First-principles data

Within r2SCAN, an O atom (bonded to 2 In and 1 Ga; 2.64 Å from the defect) at an O vacancy (charge 0; the missing O was bonded to 2 In, 1 Ga and 1 Zn; nearest metals Ga at 1.6 Å, In at 1.9 Å, Zn at 2.0 Å, In at 2.3 Å and In at 3.6 Å) in a-InGaZnO4 (cooling rate 270 K/ps) (remark: such values missed their lab check; a learned potential made the glass) is found to have a C_Q (e²qQ/h) of ¹⁷O of 6.36 MHz and an EFG asymmetry parameter η of 0.36. a Si dangling bond (backed by three C) with added F near the interface of SiO2 on the polar faces of 4H-SiC (0.8 Å into the 4H-SiC from interface 1, the Si face, (0001), of 4H-SiC against SiO2) was studied in HSE06 (remark: one site in one model; the site was built around H, so may be tight; a lower structure may be missing; not checked against measurements), where its ΔE_r for passivation at E_F = (E_c + E_v)/2 of 4H-SiC (atoms exchanged with F2 molecules, negative = exothermic) equals -4.93 eV and its passivation reaction energy (negative if exothermic) from HF, releasing 1/2 H2 (Fermi level at mid-gap of 4H-SiC) equals -2.03 eV.